Computed values

orthorhombic CuS₃SnY [Ama2] | optB88-vdW | calculated largest spacing between adjacent energy levels near the Fermi level 1.353 eV | calculated HOMO-LUMO gap 1.353 eV